Calculated properties

1. gas-phase reaction [TaI5]2 → 2 TaI5: ωB97M(2)//PBE0-D3(BJ) (remark: not checked against measurements) dissociation enthalpy at 298 K 85.5 kJ/mol